{"compound": "amorphous Ga-Zn oxide (Ga:Zn = 5:1)", "system": "O atom (bonded to 3 Ga; 2.37 Å from the defect) at interstitial H (charge -1; as H on metal; nearest metals Ga at 1.5 Å, Ga at 2.4 Å, Ga at 2.6 Å, Ga at 3.0 Å and Ga at 3.1 Å)", "method": "LAK on r2SCAN geometries", "remark": "such values missed their lab check; a learned potential made the glass; usually not the lowest form at this charge", "oxygen-17 quadrupolar coupling C_Q [MHz]": 5.76}
{"compound": "anatase TiO2 with 1 In for Ti and 1 Sb for Ti in 16 formula units", "system": "lowest arrangement found, stress-free, space group P1, the ideal anatase cell's axes a ≤ b", "method": "PBEsol on r2SCAN+rVV10 geometries", "remark": "not checked against measurements", "⟨Z*aa⟩ of In [e]": 3.90, "avg. In Born effective charge (BEC, bb component) [e]": 3.81, "average Born effective charge of In along the c axis [e]": 3.76, "⟨Z*aa⟩ of O [e]": -3.07, "avg. O Born effective charge (BEC, bb component) [e]": -3.03, "average Born effective charge of O along the c axis [e]": -2.70}
{"compound": "interstitial O near the interface of Al2O3 on Ga-terminated GaAs(001)", "system": "8.1 Å into the GaAs from interface 2, the lower cation-terminated (001) face of GaAs against Al2O3, bonded to 1 As + 1 Ga at charge 0, bonded to 4 Ga at charge -2", "method": "HSE", "remark": "one site in one model; this method missed its lab check", "spacing of the (q/q−1) and (q+1/q) charge transition levels, U_eff = ε(q/q−1) − ε(q+1/q), at q = -1 [eV]": -2.01}
{"compound": "reaction Zr(N(CH3)2)3(Cp)* + H* → Zr(N(CH3)2)2(Cp)* + HN(CH3)2* on Al-terminated D023-ZrAl3(110)", "method": "optB88-vdW//rev-vdW-DF2", "remark": "the same calculation in rev-vdW-DF2 missed its lab check; the saddle is only one stage's, and another may be higher; DFT didn't follow the whole path", "E_act vs. separately adsorbed reactants [eV]": 1.20}
{"compound": "gas-phase addition W((CH3)3CN)2(N(CH3)2)2 + SiH2Cl2 → W(SiH2ClNC(CH3)3)((CH3)3CN)(N(CH3)2)2Cl", "method": "transition-state theory with Eckart tunneling on ωB97M-V//ωB97X-D3(BJ)", "remark": "not checked against measurements; may be far slower at low pressure", "log₁₀ of the rate coefficient in cm³ molecule⁻¹ s⁻¹ at 100 °C in the high-pressure limit": -21.1, "log₁₀ of the rate coefficient in cm³ molecule⁻¹ s⁻¹ at 200 °C in the high-pressure limit": -20.2, "log₁₀ of the rate coefficient in cm³ molecule⁻¹ s⁻¹ at 300 °C in the high-pressure limit": -19.6, "log₁₀ of the rate coefficient in cm³ molecule⁻¹ s⁻¹ at 400 °C in the high-pressure limit": -19.1}
{"compound": "gaseous ZrBr2", "system": "name: zirconium dibromide", "method": "binary-encounter-Bethe (BEB) theory on G0W0 levels//ωB97X-D3(BJ)", "remark": "not checked against measurements", "Maxwellian EII rate coefficient at kT_e = 2 eV [m³/s]": 9.6e-16, "Maxwellian EII rate coefficient at kT_e = 3 eV [m³/s]": 6.1e-15, "Maxwellian EII rate coefficient at kT_e = 5 eV [m³/s]": 3.1e-14, "Maxwellian EII rate coefficient at kT_e = 10 eV [m³/s]": 1.3e-13}
{"compound": "β-Ga2O3", "space_group": "C2/m", "system": "Ca on Ga's site next to Mg on Ga's site, in its lowest form at each charge", "method": "HSE", "remark": "not checked against measurements", "ΔEf (q = 0) at a hydrostatic volume change ΔV/V0 = -1.5% [meV]": 278, "ΔEf (q = 0) at a hydrostatic volume change ΔV/V0 = +1.5% [meV]": -281, "formation energy at -2% (001) biaxial strain relative to the unstrained crystal, q = 0 [meV]": 782, "formation energy at +2% (001) biaxial strain relative to the unstrained crystal, q = 0 [meV]": -863, "formation energy change ΔE_form of the defect in charge state 0 (uniaxial stress ∥ [100], -1% strain) [meV]": 146, "formation energy change ΔE_form of the defect in charge state 0 (uniaxial stress ∥ [100], +1% strain) [meV]": -147}
{"compound": "a-GaZnO (Ga:Zn = 1:5)", "system": "Zn atom (bonded to 4 O; 3.95 Å from the defect) at interstitial H (charge -1; as a hydroxyl; nearest metals Zn at 2.5 Å, Zn at 2.6 Å, Zn at 2.7 Å, Zn at 2.8 Å and Zn at 2.9 Å)", "method": "LAK on r2SCAN geometries", "remark": "such values missed their lab check; a learned potential made the glass; metals trap two of the electrons, and in HSE06 such forms are almost never as stable as charge +1; includes a lasting rearrangement of the glass", "⁶⁷Zn quadrupolar coupling constant C_Q [MHz]": 13.9}